Calculated properties

Calculations on the (1 1 1) WRu2Zn surface [Fm-3m, #225] with r2SCAN yield a surface formation energy of 3.15 J/m2.

Calculations on the (2 0 1) LuPt2Si surface [Pnma, #62] with r2SCAN yield a surface formation energy of 1.58 J/m2.

With r2SCAN, we obtain for the (101) surface of LaNi2SbAs [P4/nmm] (no spin) an electron work function of 3.11 eV.

With vdW-DF-cx, we obtain for Ge2Se3 [R-3m, #166] a calculated density of 5.84 g/cm³, an E_hull (compound itself excluded from the hull) of 2 meV per atom and an electronic density of states at the Fermi level N(E_F) of 0.45 per eV per atom.

Calculations on SiSe2 [P2_1/c, #14] with an optimally tuned hybrid with spin-orbit coupling yield a calculated energy band gap of 3.86 eV. Measurements on SiSe2 (phase not stated) find a band gap of 2.4 eV.

With the study of adsorption in HSE06 (starting from r²SCAN's structures), we obtain for the (1 0 0) Mg6MnO8 surface [Fm-3m, #225] an OH adsorption energy (HSE06) of -0.57 eV.

With r2SCAN, we obtain for GdPd3As2 [C2/m] (remark: the magnetic order is undecided) a net magnetization of 0.00 μB/atom.

Calculations on WNi6Zn [Cmmm, #65] with r2SCAN yield an incompressibility of 228 GPa.